With r²SCAN, we obtain for Pb2Sn4TeSe5 (C2) (remark: doubtful: the cells may differ in a second way, such as a distortion that only some of them made, so their differences needn't come from the stated change) an average volume per atom of 29.3 A^3/atom.
With AM05, we obtain for Al1 Cu1 V2 (#123) a near-Fermi-level density of states (DOS, window half-width ≈ 0.2 eV) of 0.880 states/eV per atom and an avg. Fermi velocity v<sub>F</sub> of 3.104 10⁵ m/s.